Task: estimate the r2SCAN meta-GGA result for V9Mn2 [C2/m].
Answer: DOS at E_F 1.04 per eV per atom

Task: estimate the r2SCAN meta-GGA result for Ir2Nb3V3 [R32, rhombohedral].
Answer: DOS at E_F 0.53 per eV per atom

Task: estimate the r2SCAN meta-GGA result for BFe2Nb [Cmcm, orthorhombic].
Answer: DOS at E_F 0.62 per eV per atom

Task: estimate the r2SCAN meta-GGA result for In9Rh2 [P21/c, monoclinic].
Answer: DOS at E_F 0.30 per eV per atom